Computed values

Crystal, Symmetry, System, Method, Remark, Result
wurtzite aluminum nitride, P63mc, "nitrogen-site silicon (Si_N), charge 0, spin 1/2, about C1 symmetry, nucleus: N with 4 Al at 1.88 to 1.91 Å, 3.13 Å from the atom with the most spin, mean of 2 alike", DD-PBE0 on HSE06 geometries, -, isotropic ¹⁴N hyperfine coupling a 13.5 MHz; axial ¹⁴N hyperfine coupling b (A∥ = a + 2b) 3.82 MHz; quadrupole coupling eQVzz/h of ¹⁴N 0.27 MHz; net spin on the atom (in its Voronoi cell) 0.073 electrons
"W native oxide, modeled as a-WO3 with 4.1 OH/nm²", -, "reaction [C4H12NSi]H* + Ru(EtCp)2 → [C4H12NSi]Ru(EtCp)* + EtCpH (Ru(EtCp)2 = bis(ethylcyclopentadienyl)ruthenium) at a full inhibitor layer of bis(dimethylamino)dimethylsilane (bound by SiMe2(NMe2)2 + 2 H* → SiC4H13N* + C2H7N; 2.0 per nm²), less one molecule per cell,, at a gas pressure of 10 Pa, in a 1.46 nm² simulation cell", transition-state theory on rev-vdW-DF2//r2SCAN+rVV10, not checked against measurements; one patch of a glass that a learned potential made; with estimated vibrations, log10 of the rate constant of the reaction from the adsorbed state in s⁻¹ (250 °C) -19.7
"Hf/C co-substituted wurtzite Al0.75Sc0.25N (2.08% of cation sites Hf, 2.08% of anion sites C)", -, "single-domain, fully relaxed Al35Sc12HfCN47 supercell, one special quasi-random structure", r2SCAN+rVV10, -, clamped-ion piezoelectric constant e33 -0.50 C/m²; internal-strain part of the piezoelectric constant e33 2.92 C/m²; clamped-ion elastic constant C33 380 GPa
"HfS2 on H-MoTe2 (antiparallel heterobilayer, AbA AcB stacking)", -, "stacking sequence read from the bottom up, capital letters denote anions, lattice-matched by strain", rev-vdW-DF2, "not checked against measurements; rough, as the gap is nearly or fully closed; sensitive to the choice of valence shells", energy relative to AbA BaC stacking 67.13 meV per unit cell; interlayer spacing between the facing atomic planes 3.766 Å